Formula & Symmetry & System & Functional & Remark & Result \\
\hline
orthorhombic KBiHf$_{2}$O$_{6}$ & Amm2 & +4.5% equibiaxial strain in (001) & GGA-PBE & doubtful & E$_{strain}$ 47.69 meV atom⁻¹ \\
trigonal Zn$_{6}$S$_{5}$Se & P3m1 & -3% equibiaxial strain in (0001) & SevenNet-l3i5 (machine-learned potential) & - & E$_{strain}$ 16.50 meV atom⁻¹; average in-plane stress (σ$_{xx}$ + σ$_{yy}$)/2 (tensile > 0) -4.387 GPa \\
rhombohedral GeSi$_{4}$ & R3m & -0.75% [11$\bar{2}$0] uniaxial strain & CHGNet 0.3.0 (machine-learned potential) & - & E$_{strain}$ 0.252 meV atom⁻¹; uniaxial stress (+ tensile, − compressive) -0.519 GPa \\
tetragonal Ba$_{2}$SnTiO$_{6}$ & P4/mmm & +1.5% equibiaxial strain in (110) & GGA-PBEsol & - & E$_{strain}$ 5.493 meV atom⁻¹; average in-plane stress (σ$_{xx}$ + σ$_{yy}$)/2 (tensile > 0) 4.495 GPa \\
delafossite PtCoO$_{2}$ & - & -3% [11$\bar{2}$0] uniaxial strain & PET-OMat-S (machine-learned potential) & - & E$_{strain}$ 8.400 meV atom⁻¹; uniaxial stress (+ tensile, − compressive) -8.633 GPa \\
Gd2SeP & R-3m & +0.5% biaxial strain in the (0001) plane & PET-OMat-S (machine-learned potential) & - & E$_{strain}$ 0.445 meV atom⁻¹; average in-plane stress (σ$_{xx}$ + σ$_{yy}$)/2 (tensile > 0) 0.584 GPa \\
trigonal In$_{4}$PAsSb$_{2}$ & P3m1 & -1.5% equibiaxial strain in (0001) & GGA-PBEsol & - & E$_{strain}$ 5.289 meV atom⁻¹; average in-plane stress (σ$_{xx}$ + σ$_{yy}$)/2 (tensile > 0) -1.650 GPa \\
monoclinic YScTa$_{2}$O$_{8}$ & P2 & +0.75% equibiaxial strain in (010) & GGA-PBEsol & - & E$_{strain}$ 1.279 meV atom⁻¹; average in-plane stress (σ$_{xx}$ + σ$_{yy}$)/2 (tensile > 0) 2.425 GPa \\